With PBEsol, we obtain for Al<sub>3</sub>Cu<sub>2</sub>CoTaScLi (Pm) (remark: without LO-TO splitting) a highest-frequency Γ mode without LO–TO splitting of 370 cm^-1.
With optPBE-vdW, we obtain for Ga<sub>3</sub>B<sub>5</sub>N<sub>6</sub>Sb<sub>2</sub> (Pm) (remark: doubtful: it includes the strain energy of another functional's geometry) an E<sub>f</sub> of 0.0 eV/atom.
With r2SCAN, we obtain for Ba2InO4 (I4/mmm) a length of lattice vector a of 4.223 angstrom, a lattice constant c of 13.27 angstrom, a ρ<sub>calc</sub> of 6.365 g cm⁻³ and an average distance from each atom to its closest neighbor of 2.255 angstrom.
Calculations on CrPd<sub>8</sub> intermetallic (I4/mmm) (ferromagnetic (101) sheets with alternating magnetization) with HSE06 yield a magnetization M of 0.2 μB per atom.
With r2SCAN, we obtain for Hf<sub>5</sub>In<sub>2</sub>N<sub>3</sub> (hafnium indium nitride) (R-3m) an E<sub>f</sub> of -1.3 eV/atom.
Calculations on LaMgBi<sub>2</sub> intermetallic (I4/mmm) with PBEsol yield a B<sub>0</sub> of 47 GPa.
Calculations on GaSnSiN<sub>3</sub> (Cc) with MACE-MPA-0 (machine-learned potential) yield a cell volume per atom of 13 Å3/atom.
Calculations on Zr<sub>3</sub>Se (zirconium selenide) (Cmcm) (+4.5% [010] uniaxial strain) with PBEsol yield a calculated electronic band gap of 0.0 eV.
Calculations on Zr<sub>2</sub>NbB<sub>4</sub> (zirconium niobium boride) (Immm) with PET-OMat-S (machine-learned potential) yield an E<sub>f</sub> of -0.8 eV/atom.
Calculations on manganese telluride (P6<sub>3</sub>/mmc) with LDA (remark: not the ground state; doubtful: it relaxed to a cell whose proportions differ from the given one's by over 8%) yield a magnetization M of 0.0 μB per atom.
With RPA@PBEsol, we obtain for BeCo<sub>2</sub>Si (beryllium cobalt silicide) (P4/mmm) (remark: doubtful: it includes the strain energy of another functional's geometry) an E<sub>f</sub> of -0.4 eV/atom.
With HSE12s+SOC, we obtain for ordered Hf<sub>0.5</sub>Zr<sub>0.5</sub>Co<sub>2</sub> (F-43m) a calculated electronic band gap of 0.0 eV.
Calculations on MgIn<sub>2</sub>Ga intermetallic (I-4m2) with MACE-MPA-0 (machine-learned potential) yield an E<sub>f</sub> of 0.0 eV/atom.
Calculations on Hf<sub>3</sub>Zr<sub>3</sub>PdSb<sub>2</sub> (hafnium zirconium palladium antimonide) (P-62m) with r2SCAN yield a cell volume per atom of 22 Å3/atom.
Calculations on MgCu4Sn-type Ni<sub>4</sub>YMg with MS2 yield an electronic DOS in a window of about ±0.2 eV centered on the Fermi energy of 0.624 states/eV per atom.
Calculations on Mn<sub>5</sub>Pt intermetallic (Cmmm) with PBEsol yield a B<sub>0</sub> of 184 GPa.
With PBEsol, we obtain for Ta<sub>2</sub>W<sub>2</sub>Co intermetallic (I4/mmm) (cell parameters taken from Ta<sub>2</sub>W<sub>2</sub>Ru) a B<sub>0</sub> of 216 GPa.
Calculations on Sr2CdZnO2Te2 (P3m1) with SCAN+rVV10 yield an E<sub>f</sub> of -1.7 eV/atom.
With PBEsol, we obtain for PbHfS<sub>3</sub> (lead hafnium sulfide) (R-3) a calculated electronic band gap of 1.0 eV.
Calculations on Sn<sub>2</sub>MgS<sub>2</sub>Se (I4mm) with r2SCAN yield a ρ<sub>calc</sub> of 4.617 g cm⁻³, an average distance from each atom to its closest neighbor of 2.597 angstrom, a length of lattice vector a of 4.094 angstrom, a lattice constant c of 17.37 angstrom and an average distance from the Sn site to its 6 nearest neighbors of 2.958 angstrom.
Calculations on C24H16S2 (P21) (at 1 GPa) with LDA yield a calculated minimum direct band gap of 1.623 eV.
With HSE06, we obtain for Sr<sub>3</sub>MnO (strontium manganese oxide) (Pm-3m) a magnetization M of 1.2 μB per atom.
Calculations on CuCrSnSe4 (Imma) with PBEsol yield a cell volume per atom of 21 Å3/atom.
With PBEsol, we obtain for CoO (P42/mmc) (remark: doubtful) a magnetization M of 0.3 μB per atom.